DFT results

At the LDA level, PdHBr6 (space group C2/m) shows a density of states within about 0.2 eV of the Fermi level of 0.792 states/eV per atom. According to AM05, Mo3Fe (space group Pm-3n) has a calculated band gap of 0.0 eV. According to r2SCAN, Mo2IrCo (space group P4/mmm) has an elastic Debye temperature of 468.6 K. According to PBEsol, MoCu8 (space group I4/mmm) has a density of 9.382 g/cm³, a mean distance to the nearest neighbour of 2.457 Å, a lattice constant a of 9.092 Å, a lattice constant c of 2.588 Å and a mean distance from the Cu site to its 12 nearest neighbours of 2.593 Å.